First-principles data

| Compound | Space group | System | Theory | Remark | Result |
|---|---|---|---|---|---|
| In<sub>3</sub>AlSb<sub>3</sub>As | Cm, #8 | -1% uniaxial strain along [100] | DFT (LDA) | - | strain energy per atom 0.674 meV atom⁻¹; axial stress under uniaxial loading (tensile positive) -0.682 GPa |
| LaPdPt4 | Cmmm | - | hybrid DFT (HSE06) | - | V/N 19 Å3/atom |
| RbCsAu<sub>4</sub>P<sub>2</sub> | I-4m2, #119 | - | DFT (r2SCAN) | - | hole effective mass m<sub>h</sub>* harmonically averaged over directions 0.480 m_0; G<sub>H</sub> 4.68 GPa; E<sub>VRH</sub> 13.42 GPa; polycrystalline Poisson's ratio ν (Hill average) 0.434; aggregate compressional wave velocity V<sub>P</sub> 2.438 km s⁻¹ |
| ilmenite-type zinc metasilicate | - | - | MACE-MPA-0 (machine-learned potential) | - | lowest optical phonon frequency at Γ (imaginary shown as negative) 127.7 cm-1 |
| ZrSn<sub>3</sub>Se<sub>8</sub> | P2/m, #10 | - | rVV10 | - | K<sub>0</sub> 35 GPa |
| Na<sub>3</sub>Hg<sub>2</sub>In<sub>3</sub>Te<sub>8</sub> | P-4, #81 | at 1.5 GPa | DFT (r2SCAN) | - | V/N 36 Å3/atom |
| NiRe<sub>2</sub>O<sub>8</sub> (nickel perrhenate) | P-3m1, #164 | +1% biaxial strain in the (0001) plane | rVV10 | - | lowest optical phonon frequency at Γ (imaginary shown as negative) -29.13 cm-1 |
| K<sub>2</sub>LiSb | F-43m, #216 | - | optB88-vdW | doubtful: the cell is unstable against strain in DFT | C<sub>11</sub> 31.27 GPa; C<sub>12</sub> 13.71 GPa; C<sub>44</sub> -4.09 GPa |
| Mg2YPd3 | P4/mmm | - | optB88-vdW | - | V/N 18 Å3/atom |
| Pt<sub>2</sub>AuZn<sub>3</sub> | P4/mmm, #123 | - | hybrid DFT (HSE06) | without LO-TO splitting | highest optical phonon frequency at Γ 209 cm-1 |
| open-framework Si (Si24) | Cmcm | +0.8% uniaxial strain along [010] | GFN1-xTB (tight binding) | - | strain energy per atom 0.601 meV atom⁻¹; axial stress under uniaxial loading (tensile positive) 1.016 GPa |
| RhAgCu2 | Pmm2 | - | mBEEF | - | V/N 14 Å3/atom |
| AgIn<sub>5</sub> | P4/mmm, #123 | - | DFT (r2SCAN) | - | product of resistivity and electron mean free path along the c direction 8.841 10⁻¹⁶ Ω m² |
| ordered Cs<sub>1.5</sub>Li<sub>1.5</sub>Bi | R-3m, #166 | - | hybrid DFT (HSE06) | - | formation energy from the elements -0.5 eV/atom |
| CaMgIn | P4/nmm | - | DFT (LDA) | - | density of electronic states g(E) within roughly 0.2 eV on either side of the Fermi level 0.467 states/eV per atom |
| Pd<sub>3</sub>O<sub>8</sub> | R-3, #148 | on the lattice of Ni3O8 | DFT (r2SCAN) | without LO-TO splitting | highest optical phonon frequency at Γ 889 cm-1 |